formula  space group  functional  volume per atom [A^3/atom]
Mg2LaTaO6  R-3  MACE-MPA-0+D3(BJ) (machine-learned potential)  12.9